{"formula": "dissociation of adsorbed CHCHO into adsorbed C2H2 and O on Ru(10-15)", "xc": "rev-vdW-DF2", "remark": "not checked against measurements", "reaction energy relative to isolated adsorbed species, without coadsorbate interactions [eV]": -1.10}
{"formula": "[MoO3(H3SiO4)2(H2O)]²⁻(aq)", "case": "distorted octahedral, singlet, ligand bound by 2 O, protonated at O ×6; ligand, in any protonation state: silicate", "xc": "B3LYP-D4/C-PCM with no outer waters", "harmonic frequency of the highest-energy normal mode [cm-1]": 3819}
{"formula": "gas-phase reaction HfF4 + H2O → HfF3(OH) + HF", "xc": "ωB97M-V//PBE0-D3(BJ)", "remark": "not checked against measurements; the saddle lies below the separated products; the barrier from the reactants' complex may be much higher", "one-step enthalpic barrier at 298 K, measured from the isolated reactants [kJ/mol]": 0.0, "single-step activation free energy from separated reactants at 298 K and 1 bar [kJ/mol]": 39, "single-step activation free energy from separated reactants at 500 K and 1 bar [kJ/mol]": 66, "single-step activation free energy from separated reactants at 700 K and 1 bar [kJ/mol]": 93}
{"formula": "isolated Sn adatom on Ag(111)", "xc": "r2SCAN+rVV10", "remark": "this method missed its lab check on metal adatoms", "adatom adsorption energy, E_ads = E(slab+atom) − E(slab) − E(atom) [eV]": -2.961}
{"formula": "low-density a-InGaZnO4 model with ρ = 5.53 g·cm⁻³", "case": "O vacancy (charge +1; the missing O was bonded to 2 In and 1 Ga; nearest metals In at 2.0 Å, Ga at 2.0 Å, In at 2.7 Å, Ga at 2.9 Å and Zn at 3.3 Å)", "xc": "HSE06 on r2SCAN geometries", "remark": "not checked against measurements; a learned potential made the glass; this form is never the stable one in HSE06", "standard deviation σ of the entire In, Ga and H hyperfine pattern in ESR [mT]": 166.8, "root-mean-square width of the entire electron spin resonance spectrum arising from indium, gallium and hydrogen hyperfine interactions (neglecting the nucleus that broadens it most) [mT]": 36.3, "spin delocalization (participation ratio, fraction of the ~170-atom cell)": 0.046}
{"formula": "Al(NMe2)3 adsorbed on fluorinated monoclinic HfO2(-111), with 18.3 F per nm²", "case": "associative (non-dissociative) adsorption at 0.76 nm⁻²", "xc": "r2SCAN+rVV10", "remark": "not checked against measurements; counts from the monomer, though the vapour can be largely dimers; the surface is metastable, as it has a lower form; a bond of the surface opens", "binding energy to the surface (negative if bound) [eV]": -1.96}
{"formula": "compacted amorphous SiO2", "case": "one triplet O2 molecule, lowest-energy site in one cell, centered 2.57 Å from the nearest atom of the pristine glass, shortest O–O contact 2.79 Å", "xc": "rev-vdW-DF2 on r2SCAN+rVV10 geometries", "remark": "not checked against measurements; the glass is a bond-switching model; the search can miss sites where the gas takes an electron or reacts", "energy of solution from the gas phase (negative if energetically favourable) [eV]": -0.03}
{"formula": "amorphous oxide of In and Ga in the atomic ratio 3:1", "case": "O atom (of a hydroxyl; neighbours Ga at 1.93 Å (which has 4 O), In at 2.23 Å (6 O); H at 0.980 Å; 0.98 Å from the defect) at interstitial H (charge +1; as a hydroxyl; nearest metals Ga at 2.5 Å, In at 2.7 Å, Ga at 2.9 Å, Ga at 3.2 Å and In at 3.2 Å), 1 eV smearing, energy calibration from the experimental ZnO peak position", "xc": "r2SCAN with a full core hole", "remark": "not checked against measurements; a learned potential made the glass", "oxygen K-shell absorption cross-section σ at the spectrum's only peak [Mb]": 1.49}